First-principles data

one carbon atom introduced into the amorphous Ru80P20 structure, in one cell, at the highest saddle of the easiest endless path, with nearby atoms Ru 1.87, Ru 1.88, Ru 2.03, Ru 2.05 Å away by DFT-r2SCAN (remark: a learned potential made the glass; no mode is imaginary here, as the unstable one also moves the host) -> vibration frequency of the softest of the three carbon modes in a static host 325 cm⁻¹, second-highest of the three vibrational frequencies of C in the frozen host 424 cm⁻¹, ν_max of the three C modes (host fixed) 928 cm⁻¹
one carbon atom introduced into the amorphous Mo2C structure, single cell, most stable site, Mo neighbors at 2.12, 2.13, 2.17, 2.19, 2.26, 2.34 Å by DFT-r2SCAN (remark: a most stable site has a host atom moved to another place, and a lower one may have been missed; a learned potential made the glass) -> vibration frequency of the softest of the three carbon modes in a static host 425 cm⁻¹, second-highest of the three vibrational frequencies of C in the frozen host 555 cm⁻¹, ν_max of the three C modes (host fixed) 603 cm⁻¹
transition state for diffusion of C into the TiN(100) surface, C coverage 1.4 atoms/nm², between the most stable surface site and the most stable subsurface site up to 2.15 Å deep by rev-vdW-DF2 -> lower frequency of the two C modes orthogonal to the reaction coordinate in a rigid host 220 cm⁻¹, larger of the two carbon normal-mode frequencies transverse to the reaction path with the host immobilized 1080 cm⁻¹
one carbon atom introduced into the amorphous Ti35Al15N50 structure, in one cell, at the highest saddle of the easiest endless path, with nearby atoms N 1.41, N 1.41, Ti 2.08, Ti 2.24, Ti 2.51 Å away by DFT-r2SCAN (remark: a learned potential made the glass; no mode is imaginary here, as the unstable one also moves the host) -> vibration frequency of the softest of the three carbon modes in a static host 427 cm⁻¹, second-highest of the three vibrational frequencies of C in the frozen host 792 cm⁻¹, ν_max of the three C modes (host fixed) 903 cm⁻¹